First-principles data

Compound & Space group & Case & Functional & Remark & Result \\
\hline
Ni1 Si3 Sr2 & No. 189 & - & SevenNet-l3i5 (machine-learned potential) & - & V/N 22.1 Å^3/atom \\
Ca3 Sr2 Zn2 & No. 12 & - & r²SCAN+D3(BJ)-ATM & - & formation energy -0.10 eV/atom \\
Br3 Cl1 Mo1 O1 & No. 1 & - & rev-vdW-DF2 & - & formation energy -1.14 eV/atom \\
Ac1 O6 Sc1 Te1 & No. 149 & - & DFT (PBEsol) & - & elastic modulus C13 85.15 GPa; elastic modulus C33 151.7 GPa; elastic modulus C44 57.43 GPa; Poisson's ratio from the Hill-averaged bulk and shear moduli 0.320; polycrystalline longitudinal sound velocity 5.559 km/s; vt (polycrystal) 2.859 km/s \\
Zr2SeS & Imma & - & MACE-MPA-0 (machine-learned potential) & - & V/N 20.3 Å^3/atom \\
PtSn4-type IrSn4(010) surface & - & 23.0-Å-thick slab & HISS & doubtful & N(E) within ~0.2 eV of EF 0.275 states/eV per atom \\
ordered GeSb2Se0.5Te3.5 & No. 6 & neutral antisite Sb on the Ge sublattice (SbGe) (site 1 of 2), 28-atom cell, chemical potentials of the pure elements & HSE06 hybrid DFT & doubtful: it includes the strain energy of another functional's geometry & formation enthalpy 0.39 eV \\
SrPdSb & I41md & La substituting for Sr, 1 in 10 & PET-OMat-S (machine-learned potential) & - & ΔE_sub -0.68 eV \\
Cd1 S7 Zn6 & No. 160 & Bi incorporated on the Zn sublattice (BiZn) (site 2 of 6), 1 out of 18 & DFT (PBEsol) & - & cell spin magnetic moment 1 μB; maximum atom-resolved spin moment 0.268 μB \\
Pd1 Se1 Y2 & No. 166 & Te incorporated on the Se sublattice (TeSe), 1 out of 7 & r2SCAN meta-GGA & - & unit-cell edge length a 3.989 Å; unit cell dimension c 21.48 Å; ΔV_atom/V_atom 0.987 % \\
B2 Ba2 O6 Sr1 & No. 12 & - & r2SCAN meta-GGA & doubtful & hole conductivity effective mass (directional harmonic mean) 1.965 m0 \\
O6 Ru1 Sc1 Sr2 & No. 148 & F incorporated on the O sublattice (FO), 1 out of 18 & r²SCAN+rVV10 & not the ground state & cell spin magnetic moment 8 μB; maximum atom-resolved spin moment 1.634 μB \\
Ca1 La4 Zn5 & No. 123 & - & MACE-MPA-0 (machine-learned potential) & - & elastic modulus C44 27.14 GPa; Poisson's ratio from the Hill-averaged bulk and shear moduli 0.265; polycrystalline longitudinal sound velocity 3.421 km/s; vt (polycrystal) 1.934 km/s; θD^el 215.1 K \\
In1 K2 O4 Tl1 & No. 10 & neutral antisite In on the Tl sublattice (InTl), 32-atom cell, chemical potentials of the pure elements & BLYP+D3(BJ) & doubtful: it includes the strain energy of another functional's geometry & formation enthalpy -2.40 eV \\
Ni4 Ti3 & No. 148 & Sc incorporated on the Ni sublattice (ScNi) (14-fold site), 1 out of 16 & HSE12s & - & N(E) within ~0.4 eV of EF 0.598 states/eV per atom \\
matlockite-type PbFI & - & isolated sheet, 2-layer-thick film & HSE06 hybrid DFT & - & calculated smallest valence-to-conduction band gap at the same k-point 2.947 eV \\